With DD-PBE0 on HSE06 geometries, we obtain for N$_{O}$-Si$_{Ge}$ in rutile GeO$_2$ (charge 0, spin 1/2, about C2v symmetry, nucleus: Ge with 5 O at 1.88 to 1.92 Å and 1 N at 1.93 Å, 1.93 Å from the atom with the most spin, mean of 2 alike) a ⁷³Ge quadrupolar coupling constant of 30.5 MHz and a Voronoi atomic spin population ρ of -0.006 electrons.